Simulation summary

DFT-r2SCAN gives Pd$_{Hf}$ in monoclinic HfO$_2$ (#14) (net spin 0 μB at charge -2 and 1 μB at charge -3) (remark: the host also self-traps holes; such energies were too low in their lab check) a vertical emission energy if radiative (hole capture at charge -3) of 2.49 eV.
DD-r2SCAN predicts that O$_{i}$ in quartz (SiO$_2$) (#154) (net spin 1 μB at charge -1 and 0 μB at charge -2, in a metastable form at charge -1) (remark: such values missed their lab check) has a vertical emission energy if radiative (electron capture at charge -1) of 2.04 eV, a vertical photoionization energy (electron release from charge -2) of 6.45 eV, a vertical emission energy if radiative (hole capture at charge -2) of 4.13 eV and a vertical photoionization energy (hole release from charge -1) of 8.54 eV.
HISS gives a Mg$_{Si}$-v$_{N}$ pair in beta-Si$_3$N$_4$ (on the N site with 3 Si neighbours at a mean 1.73 Å, net spin 0 μB at charge -1 and 1 μB at charge -2) (remark: such values missed their lab check) a vertical emission energy if radiative (electron capture at charge -1) of 0.65 eV, a vertical photoionization energy (electron release from charge -2) of 2.78 eV, a vertical emission energy if radiative (hole capture at charge -2) of 3.85 eV and a vertical photoionization energy (hole release from charge -1) of 5.98 eV.
HISS gives Pd on Si's site in 4H-SiC (P63mc) (on the hexagonal site of Si, net spin 3 μB at charge -1 and 2 μB at charge -2) (remark: such values missed their lab check) a vertical emission energy if radiative (electron capture at charge -1) of 0.54 eV, a vertical photoionization energy (electron release from charge -2) of 1.12 eV, a vertical emission energy if radiative (hole capture at charge -2) of 2.56 eV and a vertical photoionization energy (hole release from charge -1) of 3.14 eV.
DFT-r2SCAN predicts that v$_{O}$ in monoclinic Ga$_2$O$_3$ (on the O site with 4 Ga neighbours at a mean 2.01 Å, net spin 0 μB at charge +2 and 1 μB at charge +1, in a metastable form at charge +1) (remark: one charge is never the lowest (negative U); the host also self-traps holes; such energies were too low in their lab check) has a vertical emission energy if radiative (hole capture at charge +1) of 2.05 eV.
DD-r2SCAN predicts that Pt$_{i}$ in wurtzite GaN (net spin 1 μB at charge +1 and 0 μB at charge 0) (remark: such values missed their lab check) has a vertical emission energy if radiative (electron capture at charge +1) of 1.49 eV, a vertical photoionization energy (electron release from charge 0) of 2.89 eV, a vertical emission energy if radiative (hole capture at charge 0) of 0.80 eV and a vertical photoionization energy (hole release from charge +1) of 2.20 eV.
HISS predicts that Br$_{O}$ in α-Al$_2$O$_3$ (net spin 2 μB at charge +3 and 1 μB at charge +2) (remark: one charge is never the lowest (negative U); the spin is unsure; such values missed their lab check) has a vertical emission energy if radiative (electron capture at charge +3) of 6.60 eV and a vertical photoionization energy (hole release from charge +3) of 2.84 eV.
DD-r2SCAN gives Ge$_{N}$ in wurtzite AlN (#186) (net spin 2 μB at charge +1 and 1 μB at charge 0) (remark: such values missed their lab check) a vertical emission energy if radiative (electron capture at charge +1) of 2.99 eV, a vertical photoionization energy (electron release from charge 0) of 4.62 eV, a vertical emission energy if radiative (hole capture at charge 0) of 2.02 eV and a vertical photoionization energy (hole release from charge +1) of 3.66 eV.
DD-r2SCAN predicts that Cd on Si's site in zinc-blende SiGe (F-43m) (an ordered alloy, net spin 2 μB at charge 0 and 1 μB at charge -1) (remark: the spin is unsure; such values missed their lab check) has a vertical emission energy if radiative (electron capture at charge 0) of 0.73 eV, a vertical photoionization energy (electron release from charge -1) of 0.87 eV, a vertical emission energy if radiative (hole capture at charge -1) of 0.22 eV and a vertical photoionization energy (hole release from charge 0) of 0.37 eV.
DD-r2SCAN gives an Au$_{Si}$-In$_{Si}$ pair in Si-I (net spin 2 μB at charge 0 and 1 μB at charge -1) (remark: the spin is unsure; such values missed their lab check) a vertical emission energy if radiative (electron capture at charge 0) of 0.37 eV, a vertical photoionization energy (electron release from charge -1) of 0.63 eV, a vertical emission energy if radiative (hole capture at charge -1) of 0.52 eV and a vertical photoionization energy (hole release from charge 0) of 0.78 eV.